Computed values

crystal  symmetry  system  method  elastic constant C44 [GPa]  Poisson's ratio (Hill average)  longitudinal speed of sound in a polycrystal [km/s]  transverse speed of sound in a polycrystal [km/s]  elastic Debye temperature [K]
Sr$_2$ZnO$_3$  P$\bar{3}$m1  keeping the Ca$_2$ZnO$_3$ lattice  rigid-ion Morse (force field)  130.1  0.374  6.353  2.848  417.2